Computed values

HSE06 on r2SCAN+rVV10 geometries run on Y_Hf–V_O pair at the 180° domain wall lying in the (100) plane of the polar o-phase (Pca2₁) of Hf0.5Zr0.5O2, with the tetragonal pattern kept and the polar layers in register, cations ordered in planes that alternate along c, charge +1, defect at (0, 0, 0) and (0.25, -0.25, 0.25) of the non-polar parent's cell, 3-fold O site, one defect per 51 Å² of wall, wall moving with oxygen staying in its cation tetrahedron (remark: not checked against measurements; depends on the cell's width) finished: activation energy for motion of an equal area of pristine domain wall = 0.297 eV
r2SCAN+rVV10//rev-vdW-DF2 run on BH2 on the (110) surface of molybdenum precovered with 6.2 bromine atoms per nm², 1.12 nm² cell (remark: the same calculation in rev-vdW-DF2 missed its lab check on clean surfaces) finished: formation energy w.r.t. BH3(g) + H2(g) = -2.09 eV, weakening of adsorption relative to the clean surface (positive if weaker) = 0.57 eV
r2SCAN+rVV10 run on one Bi atom on free-standing pristine monolayer GaS, where it lands, in a periodic sheet of 64 atoms finished: highest occupied level relative to vacuum on the atom side = -5.35 eV, ε_LUMO relative to E_vac on the atom's side = -3.69 eV
DFT (PBEsol) run on Mg substituting for Si at the Σ11 (113)[1-10] symmetric tilt grain boundary in fluorite CoSi2, 1.07 solute atoms per nm² (remark: not checked against measurements) finished: energy of segregation from the same kind of site in bulk CoSi2 to the most stable site (negative if bound) = -1.10 eV